{"formula": "Sr2ZrHfO6", "sg": "C2/m", "xc": "r²SCAN", "remark": "doubtful", "hole effective mass (harmonic mean over directions) [m₀]": 2.242}
{"formula": "SnAlFe₁₄", "sg": "Cmmm", "case": "-1% biaxial strain in the (010) plane", "xc": "GGA-PBEsol", "V/N [Å³/atom]": 11}
{"formula": "CrPt2Zn", "sg": "P4/mmm", "xc": "HSE", "magnetic moment [Bohr magnetons per atom]": 0.0}
{"formula": "Y2SnC", "sg": "P63/mmc", "xc": "r2SCAN+SOC", "V/N [Å³/atom]": 22}
{"formula": "L10 RhV", "xc": "GGA-PBEsol", "near-Fermi-level density of states (DOS, window half-width ≈ 0.2 eV) [states/eV per atom]": 1.074, "mean Fermi speed [10⁵ m/s]": 4.438}
{"formula": "PbFBr", "sg": "C2/m", "xc": "rev-vdW-DF2", "average Pb-site bond length (first coordination sphere) [Å]": 2.388}
{"formula": "ordered Ba₀.₅Sr₀.₅Nb₂O₆", "sg": "P2/m", "case": "-1.2% biaxial strain in the (100) plane", "xc": "r²SCAN", "electron band mass [m₀]": 0.97}
{"formula": "AlNaS₂", "sg": "R3m", "case": "on the lattice of AgAlS2", "xc": "LDA", "calculated band gap Eg [eV]": 2.4}
{"formula": "WTl₂F₆", "sg": "P-3m1", "case": "on the lattice of Tl2CrF6", "xc": "AM05", "near-Fermi-level density of states (DOS, window half-width ≈ 0.2 eV) [states/eV per atom]": 1.701}
{"formula": "MoTaHf₄Zr₂Ge₄", "sg": "I4mm", "xc": "GGA-PBEsol", "near-Fermi-level density of states (DOS, window half-width ≈ 0.4 eV) [states/eV per atom]": 0.679, "Voigt–Reuss–Hill shear modulus [GPa]": 38.07, "Hill-averaged Young's modulus [GPa]": 105.0, "c11 [GPa]": 236.6, "c12 [GPa]": 90.79, "c13 [GPa]": 90.75}
{"formula": "GaIn₅P₆", "sg": "P3m1", "xc": "HSE06+D3(BJ)", "calculated direct band gap [eV]": 1.275}
{"formula": "MgCaSi₂P₄", "sg": "I-4", "xc": "LDA", "hole effective mass (harmonic mean over directions) [m₀]": 0.461}
{"formula": "Ir₆NbHf₂Sc₃", "sg": "Cmmm", "xc": "MACE-MPA-0 (machine-learned potential)", "formation energy per atom [eV per atom]": -0.9}
{"formula": "Mo₃Se₂Te₄", "sg": "P3m1", "xc": "r2SCAN+D3(BJ)", "formation energy per atom [eV per atom]": -0.4}
{"formula": "CrWZrC", "sg": "P-6m2", "xc": "GGA-PBEsol", "near-Fermi-level density of states (DOS, window half-width ≈ 0.2 eV) [states/eV per atom]": 0.997}
{"formula": "C₄H₁₂I₄N₂", "sg": "P-1", "case": "at 8 GPa", "xc": "AK13", "calculated direct band gap [eV]": 1.927}
{"formula": "CsSnI2Br perovskite", "sg": "P4/mmm", "xc": "r²SCAN", "hole effective mass (harmonic mean over directions) [m₀]": 0.048}
{"formula": "ordered Mg₀.₂₅Cd₀.₇₅Se₀.₂₅Te₀.₇₅", "sg": "P3m1", "case": "-3.6% biaxial strain in the (0001) plane, other dimensions held", "xc": "HSEsol", "calculated direct band gap [eV]": 1.329, "median of the optical transition energies [eV]": 5.519}
{"formula": "BiScSrBaO₆", "sg": "R3", "xc": "GGA-PBEsol", "remark": "doubtful", "hole effective mass (harmonic mean over directions) [m₀]": 3.085}
{"formula": "PbLa₂I₂", "sg": "R-3m", "case": "-0.5% biaxial strain in the (001) plane", "xc": "LDA", "energy at which optical absorption first reaches 10 per micrometre [eV]": 0.537, "589 nm reflectivity [%]": 27.83, "real part of the complex refractive index at 589 nm": 2.443, "imaginary part of the refractive index at 589 nm": 1.298, "real part of the complex refractive index at 193 nm": 1.100, "imaginary part of the refractive index at 193 nm": 1.829}
{"formula": "Sn₆CuPt", "sg": "R-3", "xc": "GGA-PBEsol", "lowest Γ-point phonon frequency excluding acoustic modes (imaginary reported as negative) [cm-1]": 37.03}
{"formula": "CuYSi", "sg": "P4/nmm", "case": "at 3 GPa", "xc": "HSE", "calculated band gap Eg [eV]": 0.0}
{"formula": "WO3", "sg": "P-421m", "xc": "HSE06@PBE", "calculated band gap Eg [eV]": 2.7, "measured": "WO3 (phase not stated): band gap 2.7 eV (indirect, approximate)"}
{"formula": "Ta₂NiCl₁₂", "sg": "P-1", "case": "-2.4% uniaxial strain along [100]", "xc": "PBEsol+DMFT", "maximum long-time d-shell magnetic moment in the paramagnetic phase [μ_B]": 1.864, "max. instantaneous d moment [μ_B]": 1.903}
{"formula": "Cu₇Co₂", "sg": "P-31m", "xc": "SevenNet-l3i5 (machine-learned potential)", "formation energy per atom [eV per atom]": 0.1}
{"formula": "Cr₄Ta₅", "sg": "I4/mmm", "case": "-2% biaxial strain in the (110) plane", "xc": "r²SCAN", "remark": "doubtful", "E(ε) − E(0) [meV/atom]": 12.15}
{"formula": "Hf4CN3", "sg": "Cmmm", "xc": "GGA-PBEsol", "near-Fermi-level density of states (DOS, window half-width ≈ 0.2 eV) [states/eV per atom]": 0.264}
{"formula": "Ca₂BaNP", "sg": "P4/mmm", "case": "at 3 GPa", "xc": "OFR2", "calculated band gap Eg [eV]": 0.0}
{"formula": "PdCoSi", "sg": "P4/nmm", "xc": "r²SCAN", "D_calc [g/cc]": 7.929, "avg. NN distance rNN [Å]": 2.328, "cell length a [Å]": 3.863, "unit cell dimension c [Å]": 5.429, "avg. NN distance at the Co site (4 neighbors) [Å]": 2.253}
{"formula": "Ti3Co4Pt", "sg": "R-3m", "xc": "HSE", "V/N [Å³/atom]": 12}
{"formula": "MgSn2HgSe4", "sg": "P2/m", "xc": "PET-OMat-S (machine-learned potential)", "bulk elastic modulus [GPa]": 52}
{"formula": "ordered Cd₀.₄Zn₀.₆Se₀.₆Te₀.₄", "sg": "R3m", "xc": "GW (G₀W₀@r2SCAN)", "calculated direct band gap [eV]": 0.995}